{"formula": "Si: the Si(001) surface with 2 Br and 1 H added, and 2 Si removed, structure f0d7d9", "xc": "PBEsol", "energy referenced to the starting point [eV]": -2.47}